First-principles data

C₇Si (space group No. 156), (112̄0) facet, 5.3 Å slab by DFT (PBEsol) → mean nearest-neighbour (NN) spacing 1.435 Å, slab thickness between the outermost nuclei 4.791 Å, minimum distance between any two atoms 1.366 Å
In2GaAlAs3P (space group Cm), (010) surface, 8.2 Å film by DFT (PBEsol) → mean nearest-neighbour (NN) spacing 2.442 Å, slab thickness between the outermost nuclei 6.821 Å, minimum distance between any two atoms 2.326 Å
ZnAl (space group No. 166), (112̄0) facet, 4.3 Å slab by DFT (PBE) → mean nearest-neighbour (NN) spacing 2.772 Å, slab thickness between the outermost nuclei 2.927 Å, minimum distance between any two atoms 2.772 Å
MnRhP₄ (space group No. 10), (110) facet, 7.3 Å slab by DFT-LDA (remark: doubtful) → mean nearest-neighbour (NN) spacing 2.196 Å, slab thickness between the outermost nuclei 5.542 Å, minimum distance between any two atoms 2.144 Å
InI (space group No. 63), (001) facet, 11.7 Å slab by r2SCAN meta-GGA → mean nearest-neighbour (NN) spacing 3.190 Å, slab thickness between the outermost nuclei 9.550 Å, minimum distance between any two atoms 3.124 Å
WMoTe₄ (space group No. 8), two-dimensional crystal, 4-layer by r²SCAN+D3(BJ) → mean nearest-neighbour (NN) spacing 2.719 Å, thickness t measured between outermost atomic centres 24.89 Å, mean interlayer distance 7.099 Å
Al₂Si₂O₇, (001)-oriented film, ~9 Å thick, indexed on the ordered crystal's axes, outermost Al replaced by Ga by DFT (PBEsol) → mean nearest-neighbour (NN) spacing 1.651 Å, thickness t measured between outermost atomic centres 7.366 Å, dNN between a substituted site and the rest of the film 1.745 Å
orthorhombic ZnSiN₂ (space group No. 33), (100) facet, 5.2 Å slab by r2SCAN meta-GGA → mean nearest-neighbour (NN) spacing 1.714 Å, slab thickness between the outermost nuclei 3.648 Å, minimum distance between any two atoms 1.645 Å
BiVP₂Br₂ (space group No. 6), two-dimensional crystal, 1 ML by PBE+D3(BJ) → mean nearest-neighbour (NN) spacing 2.491 Å, thickness t measured between outermost atomic centres 3.188 Å, a-axis lattice constant 3.700 Å, unit-cell parameter b 6.750 Å
In₃PAs₂ (space group No. 5), (100) facet, 6.3 Å slab by DFT-LDA → mean nearest-neighbour (NN) spacing 2.546 Å, slab thickness between the outermost nuclei 4.799 Å, minimum distance between any two atoms 2.496 Å
Fe4Ni (space group I4/m), (110) surface, 8.9 Å film by DFT (PBEsol) → mean nearest-neighbour (NN) spacing 2.400 Å, slab thickness between the outermost nuclei 7.804 Å, minimum distance between any two atoms 2.385 Å
BaGa₂As₂ (space group No. 14), (010) facet, 9.9 Å slab by DFT (PBEsol) → mean nearest-neighbour (NN) spacing 2.574 Å, slab thickness between the outermost nuclei 8.031 Å, minimum distance between any two atoms 2.321 Å
YS, (001) film, about 11 Å thick, with Sc for the outermost Y by DFT (PBEsol) → mean nearest-neighbour (NN) spacing 2.607 Å, thickness t measured between outermost atomic centres 8.320 Å, dNN between a substituted site and the rest of the film 2.477 Å
MgSnCTe, (11-20) film, about 8 Å thick (on the ordered crystal's own axes), with Se for the outermost Te by DFT (PBE) → mean nearest-neighbour (NN) spacing 2.278 Å, thickness t measured between outermost atomic centres 6.694 Å, dNN between a substituted site and the rest of the film 2.589 Å
InGaNAs (space group No. 156), (112̄0) facet, 5.6 Å slab by DFT (PBEsol) → mean nearest-neighbour (NN) spacing 2.073 Å, slab thickness between the outermost nuclei 4.568 Å, minimum distance between any two atoms 1.842 Å
B33 HfNi, (001) facet, 8.0 Å slab by DFT (PBEsol) → mean nearest-neighbour (NN) spacing 2.540 Å, slab thickness between the outermost nuclei 5.899 Å, minimum distance between any two atoms 2.530 Å
wurtzite AlSb, (101̄0) facet, 15.0 Å slab by DFT (PBEsol) → mean nearest-neighbour (NN) spacing 2.648 Å, slab thickness between the outermost nuclei 13.14 Å, minimum distance between any two atoms 2.585 Å
chalcopyrite ZnSnSb₂, (110) facet, 8.9 Å slab by r2SCAN meta-GGA → mean nearest-neighbour (NN) spacing 2.681 Å, slab thickness between the outermost nuclei 7.292 Å, minimum distance between any two atoms 2.612 Å
In2AlNSb2 (space group I-4m2), (100) surface, 8.2 Å film by DFT (PBEsol) → mean nearest-neighbour (NN) spacing 2.404 Å, slab thickness between the outermost nuclei 7.039 Å, minimum distance between any two atoms 2.113 Å
Zr₂NiZnGe₂ (space group No. 71), (010) facet, 3.8 Å slab by DFT (PBEsol) → mean nearest-neighbour (NN) spacing 2.550 Å, slab thickness between the outermost nuclei 2.150 Å, minimum distance between any two atoms 2.439 Å
PdAgCuIn (space group P3m1), (11-20) surface, 6.1 Å film by DFT (PBE) → mean nearest-neighbour (NN) spacing 2.602 Å, slab thickness between the outermost nuclei 5.027 Å, minimum distance between any two atoms 2.481 Å
Pb6S5Se (space group P-3m1), (10-10) surface, 7.4 Å film by DFT (PBE) → mean nearest-neighbour (NN) spacing 2.748 Å, slab thickness between the outermost nuclei 6.297 Å, minimum distance between any two atoms 2.715 Å
PdAl₂ (space group No. 225), (311) facet, 8.9 Å slab by r2SCAN meta-GGA → mean nearest-neighbour (NN) spacing 2.497 Å, slab thickness between the outermost nuclei 7.675 Å, minimum distance between any two atoms 2.453 Å
MgCdSSe (space group No. 156), (112̄0) facet, 6.2 Å slab by r2SCAN meta-GGA → mean nearest-neighbour (NN) spacing 2.467 Å, slab thickness between the outermost nuclei 4.706 Å, minimum distance between any two atoms 2.374 Å
TiPdSi₂ (space group No. 26), (010) facet, 4.8 Å slab by DFT (PBEsol) → mean nearest-neighbour (NN) spacing 2.412 Å, slab thickness between the outermost nuclei 3.968 Å, minimum distance between any two atoms 2.351 Å
In₂Ga₂PAs₃ (space group No. 8), (010) facet, 8.2 Å slab by DFT (PBEsol) → mean nearest-neighbour (NN) spacing 2.450 Å, slab thickness between the outermost nuclei 7.099 Å, minimum distance between any two atoms 2.347 Å
CdHgS₂ (space group No. 160), (112̄0) facet, 8.3 Å slab by DFT (PBEsol) → mean nearest-neighbour (NN) spacing 2.474 Å, slab thickness between the outermost nuclei 6.683 Å, minimum distance between any two atoms 2.462 Å
WMoS2Se2 (space group Pm), sheet, 1 layer by r²SCAN+D3(BJ) → mean nearest-neighbour (NN) spacing 2.446 Å, thickness t measured between outermost atomic centres 3.361 Å, a-axis lattice constant 3.235 Å, unit-cell parameter b 5.603 Å
Au₃AgIn (space group No. 156), (112̄0) facet, 4.6 Å slab by DFT (PBE) → mean nearest-neighbour (NN) spacing 2.797 Å, slab thickness between the outermost nuclei 2.794 Å, minimum distance between any two atoms 2.774 Å
PdNiSi₂ (space group No. 31), (100) facet, 5.1 Å slab by DFT (PBEsol) → mean nearest-neighbour (NN) spacing 2.277 Å, slab thickness between the outermost nuclei 3.399 Å, minimum distance between any two atoms 2.221 Å
WC-type ZrS, (112̄0) facet, 3.5 Å slab by DFT (PBE) → mean nearest-neighbour (NN) spacing 2.601 Å, slab thickness between the outermost nuclei 2.489 Å, minimum distance between any two atoms 2.601 Å
epsilon-TiO, (101̄0) facet, 16.0 Å slab by DFT (PBE) → mean nearest-neighbour (NN) spacing 2.023 Å, slab thickness between the outermost nuclei 14.09 Å, minimum distance between any two atoms 1.973 Å